Crystal	Space group	Case	Functional	Remark	Result
the reaction Al(N(CH3)2)Cl2* → Al(N(CH3)2)Cl* + Cl* on Al/Rh-terminated RhAl(110)	-	-	rev-vdW-DF2	this method puts whole depositions too far uphill	ΔE of reaction with adsorbates at infinite separation -0.13 eV
H/Si(100)-(2×1) at 1 ML coverage (one H on each dimerized Si)	-	band of the C-C stretch of CH3 bonded to C (mixed with the wag of CH2 bonded to C and Si; one mode per cell) at the reacting site after the step Si-H* + Si(nPr)(OMe)3 → Si-Si(nPr)(OMe)2* + MeOH, 1.2 nm² cell	rev-vdW-DF2	the product may have lower forms	ν̃_harm 1023 cm-1
a 5-atom Pt cluster on Ir(111)	-	lowest flat-lying form	r²SCAN+rVV10	-	shortest Pt-Pt distance in the cluster 2.62 angstrom; d_min to surface Ir 2.59 angstrom; Bader net charge on the supported cluster (positive = electron-deficient) -0.61 e; cluster-projected net spin moment, Hirshfeld scheme 0.0 μB; cluster–substrate binding energy excluding the relaxation of the detached cluster (positive = bound) 14.44 eV
amorphous ternary oxide containing indium and zinc in a mole ratio of 1 to 3	-	O atom (bonded to 1 In and 2 Zn at 1.89 to 2.10 Å), defect-free, quenched sample 2	HSE06 on r²SCAN geometries	such values missed their lab check; a learned potential made the glass	¹⁷O NMR quadrupolar coupling parameter C_Q 5.06 MHz
In-Ga-Zn oxide (amorphous, 3:1:1 metal atomic ratio)	-	O atom (of a hydroxyl; neighbours In at 2.07 Å (which has 5 O), In at 2.26 Å (7 O); H at 0.983 Å; 0.98 Å from the defect) at interstitial H (charge -1; as a hydroxyl; nearest metals In at 2.4 Å, In at 2.5 Å, In at 2.9 Å, Ga at 2.9 Å and Ga at 3.3 Å)	r2SCAN	not checked against measurements; a learned potential made the glass; metals trap two of the electrons, and in HSE06 such forms are almost never as stable as charge +1; without the cell's charged background, about 0.2 eV higher per unit of positive charge; with the core hole its sign may differ	O 1s XPS binding energy shift (initial-state approximation) referenced to the mean of all O sites in the defect-free film -0.10 eV; initial-state oxygen 1s core-electron binding energy minus that of the same atom without the defect -0.53 eV
α-silicon nitride	-	P-for-N substitution (P_N), on the 6c site with 3 Si neighbours at a mean 1.73 Å	DD-RSH-CAM	a charge may not be stable; a further charge may be stable; the carriers may be the host's own	highest stable charge q 4 e; lower end of the stable charge-state range -4 e
F on O's site in amorphous In-Ga-Zn oxide (In:Ga:Zn = 10:1:1)	-	at an O site originally bonded to In at 2.07 Å, In at 2.10 Å, In at 2.16 Å	DD-PBE0	a learned potential made the glass; not checked against measurements; one site in one model; the ion has left its site, so it's more like an interstitial near a neutral vacancy	Ec − ε(−1/+1) -0.87 eV
amorphous SiO2 surface with OH at an areal density of 4.1 nm⁻²	-	surface O atom (bonded to Si, and to Si of the adsorbate; 0.3 Å below the adsorbate-free surface's top heavy atom; one of 2 alike) beside the adsorbed product of the step O-H* + O-Si(OEt)3* → (O)2Si(OEt)2* + EtOH (earlier: Si(OEt)4 binds at O-H and loses OEt as EtOH), coverage 0.69 per nm²	HSE06 ΔSCF on r²SCAN+rVV10 geometries	its lab check passed, but had no case like this; one small patch, and a learned potential made the glass; the surface is metastable, as it has a lower form; the product may have lower forms	O 1s XPS binding energy referred to the vacuum level of the surface before adsorption and calibrated to a single measured peak 538.26 eV; O 1s core-level shift with respect to the substrate line 0.09 eV
4H-silicon carbide	-	B–Cl complex (B_C–Cl_C), 4H polytype, charge 0, C1 symmetry, local vibrational mode: the only one, mainly a stretch of Si-B	RPBE at r²SCAN's lattice	may lie within the host's longitudinal optical band	ν_harm 970 cm-1
reduced-density amorphous InGaZnO4 (ρ = 4.75 g cm⁻³)	-	O atom (bonded to 2 Ga and 1 Zn; 3.02 Å from the defect) at an O vacancy holding two H (charge +2; as one H on metal and a hydroxyl; the missing O was bonded to 2 In and 1 Ga; nearest metals Ga at 1.7 Å, In at 2.0 Å, In at 2.4 Å, Ga at 3.3 Å and Zn at 3.8 Å)	r2SCAN	such values missed their lab check; a learned potential made the glass	¹⁷O NMR quadrupolar coupling parameter C_Q 5.63 MHz; electric-field-gradient (EFG) asymmetry η 0.12
MFM capacitor at V = 0 (film: Pca21 Hf0.5Zr0.5O2 (111), both electrodes: Ru (0001))	-	6 cation planes thick, ordered alloy, hcp Ru strained to fit the film, abrupt single-domain model, polarization counted from cubic fluorite, with 1/4 O removed for each outermost cation at its top interface, polarized away from the top interface	r²SCAN+rVV10	not checked against measurements	polarisation along the film normal at mid-thickness as a proportion of its bulk value 111 %
missing O atom near the interface of amorphous ZrO2 with amorphous Al2O3	-	3.0 Å into the amorphous Al2O3 from interface 1, at a site bonded to 3 Al	r2SCAN	one site in one model; not converged with the cell's size; a lower structure may be missing; the same calculation in HSE06 missed its lab check	effective correlation energy U (negative for negative-U behavior), charge state +1 -0.69 eV
pristine W(110)	-	reaction Hf(NMe2)4 → Hf(NMe2)3* + NMe2* (Hf(NMe2)4 = tetrakis(dimethylamido)hafnium) at a full inhibitor layer of benzenethiol (bound by PhSH → C6H5* + S* + ½ H2; 2.0 per nm²), 1.48 nm² cell	r²SCAN+rVV10	the inhibitors move aside, over an unknown barrier	reacting Hf–N bond distance at the saddle point 2.45 angstrom; reacting N–W bond distance at the saddle point 2.64 angstrom
Cu	Fm-3m	W-P pair (W on Cu's site and P on Cu's site), 108-site supercell, 2.44 Å apart, on lattice sites 2.53 Å apart, sharing 4 host neighbours	PBEsol on rescaled r²SCAN geometries	the same calculation in r2SCAN missed its lab check on indium's pairs in Cu and Ag	binding energy (positive for attraction) 0.369 eV
monoclinic hafnium oxide	-	In–N complex (In_Hf–N_O), charge +3, at a 3-fold site of O, C1 symmetry, local vibrational mode: the 2nd highest of 2, an asymmetric O-N-O stretch	HSE06 at r²SCAN's lattice	its lab check passed, but had no case like this	ν_harm 1017 cm-1
solid Ni(C6H14PSe2)2 (C6H14PSe2 has SMILES CC(C)P(=[Se])([Se-])C(C)C)	-	molecular crystal, space group P21/c, 2 formula units per primitive cell	rev-vdW-DF2	-	density ρ 2.007 g/cm³; length of the crystallographic unique axis 10.806 angstrom; wavenumber of the lowest-lying optical phonon at the Brillouin zone center 27 cm-1